Ba3Au2Ge4 (C2/m, monoclinic)
functional: DFT (PBEsol)
frequency of the lowest Γ-point optical mode (negative values denote imaginary frequencies): 46.83 cm^-1

VPtGa (I4mm, tetragonal)
functional: PET-OMat-S (machine-learned potential)
frequency of the lowest Γ-point optical mode (negative values denote imaginary frequencies): 106.0 cm^-1

Cu2SnBi (P-3m1)
functional: MACE-MPA-0 (machine-learned potential)
frequency of the lowest Γ-point optical mode (negative values denote imaginary frequencies): 48.80 cm^-1

YRh4Ge2 (P42/mnm, tetragonal)
functional: DFT (PBEsol)
frequency of the lowest Γ-point optical mode (negative values denote imaginary frequencies): 83.25 cm^-1

BaY2S3 (P-3m1, trigonal)
functional: MACE-MPA-0 (machine-learned potential)
frequency of the lowest Γ-point optical mode (negative values denote imaginary frequencies): 80.61 cm^-1

NbNiGe (I4/mmm, tetragonal)
functional: DFT (PBEsol)
frequency of the lowest Γ-point optical mode (negative values denote imaginary frequencies): 121.1 cm^-1

VAu8 (I4/mmm, tetragonal)
functional: MACE-MPA-0 (machine-learned potential)
remark: not the ground state
frequency of the lowest Γ-point optical mode (negative values denote imaginary frequencies): 47.18 cm^-1

IrGeSe (P21)
functional: DFT (PBEsol)
frequency of the lowest Γ-point optical mode (negative values denote imaginary frequencies): 96.57 cm^-1

Rb2MgCdF6 (Fm-3m)
functional: DFT (PBEsol)
frequency of the lowest Γ-point optical mode (negative values denote imaginary frequencies): 70.04 cm^-1

Mg4YCu2 (R-3m)
functional: SevenNet-0 (machine-learned potential)
remark: doubtful: it relaxed to a cell whose proportions differ from the given one's by over 8%
frequency of the lowest Γ-point optical mode (negative values denote imaginary frequencies): 89.86 cm^-1

Mn2Fe3Al3 (Immm, orthorhombic)
functional: DFT (r2SCAN)
frequency of the lowest Γ-point optical mode (negative values denote imaginary frequencies): 142.2 cm^-1

CaNiSi2 (Cmcm, orthorhombic)
functional: SevenNet-l3i5 (machine-learned potential)
frequency of the lowest Γ-point optical mode (negative values denote imaginary frequencies): 88.12 cm^-1